DFT-r2SCAN run on TiNi2Al3 [P4/mmm] finished: bulk modulus = 150 GPa
DFT-r2SCAN run on Mn6AlSi [P4/mmm] finished: bulk modulus = 106 GPa
r2SCAN+rVV10 run on orthorhombic Bi2 In4 Mg1 [Cmmm, orthorhombic] finished: bulk modulus = 38 GPa
r2SCAN+rVV10 run on rhombohedral As4 S15 Sr9 [R3m, rhombohedral] finished: bulk modulus = 42 GPa